compound & space group & functional & remark & mixing energy relative to Fr$_3$ScF$_6$ and Cs$_3$ScF$_6$ in the I4/m structure [meV atom⁻¹] \\
\hline
Fr2CsScF6 & I4/m & DFT (PBEsol) & doubtful: the cell and its end members may not have kept one structure & -6.971 \\